Computed values

According to MACE-MPA-0 (machine-learned potential), a neutral Mg vacancy in K2MgCl2I2 (space group I4/mmm) (35-atom cell, from the pure elements) has an E_form of 3.62 eV.
At the GGA-PBEsol level, a neutral Ti vacancy in TiNb2Sn (space group P42/mmc) (32-atom cell, from the pure elements) shows an E_form of 2.17 eV.
According to PET-OMat-S (machine-learned potential), the neutral Cd vacancy (site 1 of 2) in Cd2Hg2ZnS5 (space group Cm, monoclinic) (50-site supercell, all Δμ = 0 relative to the elemental phases) has an E_form of 3.04 eV.
According to r²SCAN, a neutral Cd interstitial in KAg3CdC6N6 (space group P312, trigonal) (34-site supercell, all Δμ = 0 relative to the elemental phases) (remark: doubtful: it relaxed to a cell whose proportions differ from the given one's by over 8%) has an E_form of 0.90 eV.